First-principles data

* Si-Ge bond breaking by HF2⁻(aq) in SiGe modeled as a Si(GeH3)(OH)2-GeH3 cluster, 3 further explicit waters, etchant at 1 mol/L, associative path: PBE0-D3(BJ)/SMD//B3LYP-D4 (remark: this method missed its lab check) Gibbs energy of the product complex relative to the separated reactants (25 °C) -76.1 kJ/mol
* the aqueous cleavage of the Si-Si bond of Si(SiH3)2(OH)-SiH3 (a cluster model of silicon) by F⁻, no further explicit waters, etchant at 1 mol/L, associative path: ωB97M-V/C-PCM//B3LYP-D4 (remark: this method missed its lab check; with so few waters the separated reactants lie too high, so the etchant seems too reactive) Gibbs energy of the product complex relative to the separated reactants (25 °C) -100.2 kJ/mol
* the aqueous cleavage of the Si-N bond of SiF3-NHSiH3 (a cluster model of silicon nitride) by HF2⁻ with NH4⁺, 3 further explicit waters, etchant at 1 mol/L, its parts already together, associative path: r2SCAN-D4/SMD//B3LYP-D4 (remark: this method missed its lab check) Gibbs energy of the product complex relative to the separated reactants (25 °C) -80.2 kJ/mol
* the aqueous cleavage of the In-O bond of In(OH)2(H2O)-OIn(OH)2(H2O) (a cluster model of In2O3) by HF2⁻, 3 further explicit waters, etchant at 1 mol/L, a path on which the metal first binds the new group: PBE0-D3(BJ)/SMD//B3LYP-D4 (remark: this method missed its lab check; includes the metal's uptake of water; the metal may hold too few waters; forms with a further bridge, which can be much lower, were left out) Gibbs energy of the product complex relative to the separated reactants (25 °C) -42.0 kJ/mol
* breaking of the silicon–silicon bond in SiH2(OH)-Si(SiH3)(GeH3)2 (a molecular model of SiGe) by the HF2⁻ ion in water, 3 further explicit waters, etchant at 1 mol/L, associative path: LC-ωPBE-D3(BJ)/SMD//B3LYP-D4 (remark: this method missed its lab check) Gibbs energy of the product complex relative to the separated reactants (25 °C) -75.3 kJ/mol
* reaction Si(OH)3-OAl(OH)2(H2O) + H2O (aqueous Si–O cleavage, Al silicate cluster model), 3 further explicit waters, in pure water, associative path: r2SCAN-D4/SMD//B3LYP-D4 (remark: this method missed its lab check; includes the metal's uptake of water; the metal may hold too few waters; forms with a further bridge, which can be much lower, were left out) Gibbs energy of the product complex relative to the separated reactants (25 °C) -2.5 kJ/mol
* aqueous cleavage of the Al-O bond of Al(OH)2(H2O)-OSi(OH)3 (a cluster model of a silicate of Al) by acetic acid, 3 further explicit waters, etchant at 1 mol/L, a path on which the metal first binds the new group: r2SCAN-D4/SMD//B3LYP-D4 (remark: this method missed its lab check; includes the metal's uptake of water; the metal may hold too few waters; forms with a further bridge, which can be much lower, were left out) Gibbs energy of the product complex relative to the separated reactants (25 °C) -7.0 kJ/mol
* Si nitride Si-N scission by H3PO4 (Si(NH2)3-N(SiH3)2 cluster, aqueous phase), 3 further explicit waters, etchant at 1 mol/L, associative path: r2SCAN-D4/SMD//B3LYP-D4 (remark: this method missed its lab check) Gibbs energy of the product complex relative to the separated reactants (25 °C) -110.7 kJ/mol